Computed values

compound	system	functional	remark	quadrupole coupling C_Q of ¹⁷O [MHz]
amorphous InGaZnO4	O atom (bonded to 1 In, 1 Ga and 1 Zn; 3.04 Å from the defect) at an O vacancy holding one H (charge -1; as H on metal; the missing O was bonded to 2 In, 1 Ga and 1 Zn; nearest metals In at 1.6 Å, In at 2.0 Å, Zn at 2.2 Å, Ga at 3.3 Å and Ga at 3.4 Å)	LAK on r2SCAN geometries	such values missed their lab check; a learned potential made the glass; metals trap two of the electrons, and in HSE06 such forms are almost never as stable as charge +1	3.82